Calculated properties

4H-CSi (P63mc), Mo at an interstitial site, 4H polytype, charge +1, spin 1/2, about C3v symmetry, nucleus: Mo with 6 Si at 2.19 to 2.57 Å and 6 C at 2.19 to 2.31 Å, part of the defect and with the most spin; r2SCAN on HSE06 geometries; spin density integrated over the atom's Voronoi cell 0.584 electrons
rutile O2Sn, Al–Zn defect pair (Al_{Sn}–Zn_{Sn}), charge -2, spin 1/2, about Cs symmetry, nucleus: Sn with 6 O at 1.99 to 2.12 Å, 3.67 Å from the atom with the most spin; DD-PBE0 on HSE06 geometries; spin density integrated over the atom's Voronoi cell 0.000 electrons